Calculations on the reaction Rh(CH2CHCH2)(CO)2(g) + 7/2 O3(g) → Rh(s) + 5 CO2(g) + 5/2 H2O(g) with optB88-vdW//rev-vdW-DF2 (remark: this method missed its lab check, putting depositions too far uphill) yield an electronic energy of reaction of -27.90 eV, a reaction free energy at 200 °C with each gas at 1 bar of -29.36 eV, a reaction free energy at 300 °C with each gas at 1 bar of -29.70 eV and a reaction free energy at 400 °C with each gas at 1 bar of -30.04 eV.
With r2SCAN+rVV10//rev-vdW-DF2, we obtain for the reaction HfBr4(g) + 4/3 Si3H8(g) → HfSi2(s) + 2 SiBr2(g) + 16/3 H2(g) (remark: this method missed its lab check, putting depositions too far uphill) an electronic energy of reaction of 3.60 eV, a reaction free energy at 200 °C with each gas at 1 bar of 0.69 eV, a reaction free energy at 300 °C with each gas at 1 bar of 0.15 eV and a reaction free energy at 400 °C with each gas at 1 bar of -0.40 eV.